First-principles data

α-cristobalite SiO2(101) with 4.9 single silanols per nm², band of the bend of OH bonded to Si (2 modes per cell) at the reacting site before the step Y-O-H* + HfCl4 → Y-O-HfCl3* + HCl (earlier: YCp3 binds at O-H and loses Cp as CpH, then H2O replaces the grafted group's Cp with OH, releasing CpH (twice)), 1.6 nm² cell by rev-vdW-DF2 (remark: not checked against measurements; one OH had gained or lost an atom beforehand, which the equation doesn't show) -> absolute IR intensity A per cell (E-field perpendicular to the surface) 43 km/mol